First-principles data

| Compound | Symmetry | System | Method | Remark | WF [eV] |
|---|---|---|---|---|---|
| TaAu intermetallic | - | (101)-oriented film, film thickness ~12 Å, {111}-oriented with respect to the parent cubic axes, Zr in place of the outermost Ta | HISS | - | 4.19 |
| ordered Hf₀.₂Zr₀.₈C (110) surface | I4/mmm, #139 | 4.7 Å thick | SG4 | - | 2.97 |
| IrCo₇Ni₂ intermetallic | C2/m, #12 | (100) surface, 12.5 Å thick | DFT (r2SCAN) | - | 4.44 |
| zirconium titanium tin selenide ZrTi₂Sn₂Se₁₀ | - | neutral tin-site vacancy (V_Sn) in a sheet, 30-atom supercell | BEEF-vdW | doubtful | 5.88 |
| MgScPtAu intermetallic | F-43m, #216 | (110) surface, 11.5 Å thick | DFT (r2SCAN) | - | 3.91 |
| SrYZn₂Ga₂ intermetallic | P-3m1, #164 | (11-20) surface, 8.9 Å thick | hybrid DFT (HSE06) | - | 3.57 |
| Hf₃RhPd₂Al₃ intermetallic | P-62m, #189 | (10-10) surface, 18.6 Å thick | HSEsol | - | 4.01 |
| Zr₅C₄N (010) surface | Immm, #71 | 7.0 Å thick | r2SCAN+SOC | doubtful | 3.31 |
| fluorite-type PtAl2 | Fm-3m | (311) surface, 3.6 Å film | r2SCAN+SOC | - | 4.32 |
| Nb₃Au₂ intermetallic | - | (110)-oriented film, around 10 angstroms thick, outermost niobium swapped out for titanium | DFT (r2SCAN) | doubtful | 4.34 |
| CaLaZnIn intermetallic | F-43m, #216 | (110) surface, 5.3 Å thick | HISS | - | 3.00 |
| ErAg2In | Fm-3m | (110) surface, 4.9 Å film | r2SCAN+SOC | - | 3.33 |
| Pd6Au5In | Immm | (001) surface, 6.2 Å film | hybrid DFT (HSE06) | doubtful: the k-mesh, or the interpolation on it, may be too coarse | 5.10 |
| Sn₄GeS₅Se₅ | - | neutral sulfur-site vacancy (V_S) (site 1 of 5) in a sheet, 30-atom supercell | r2SCAN+rVV10 | doubtful | 5.48 |
| Ca2Pd6As3 | P-62m | (10-10) surface, 18.9 Å film | rev-vdW-DF2 | - | 3.71 |
| Nb₄V₂Mo₃ intermetallic | P-3m1, #164 | (10-10) surface, 7.8 Å thick | HISS | - | 3.86 |
| Hf₆PdGa₂ intermetallic | P-62m, #189 | (10-10) surface, 13.5 Å thick | DFT (PBEsol) | - | 4.16 |
| Y₃Ru₂Zn intermetallic | P4/mmm, #123 | (101) surface, 12.9 Å thick | hybrid DFT (HSE06) | - | 3.33 |
| niobium tin sulfide NbSn₂S₆ | - | aluminum-on-tin substitution (Al_Sn) in a sheet, site fraction 1/8 | DFT (PBEsol) | - | 6.08 |
| Nb₂W₂Mo intermetallic | Fmm2, #42 | (010) surface, 9.0 Å thick | DFT (r2SCAN) | - | 4.64 |
| TiCu₂Al₄ intermetallic | R3m, #160 | (11-20) surface, 4.2 Å thick | SG4 | - | 4.08 |
| Mg₆AuBi₂ intermetallic | P-62m, #189 | (10-10) surface, 6.6 Å thick | HISS | doubtful | 3.95 |
| YPd₂Sn intermetallic | P6₃/mmc, #194 | (10-10) surface, 7.8 Å thick | hybrid DFT (HSE06) | - | 3.62 |
| MoPt intermetallic | P4/mmm, #123 | (101) surface, 6.8 Å thick | r2SCAN+SOC | - | 5.16 |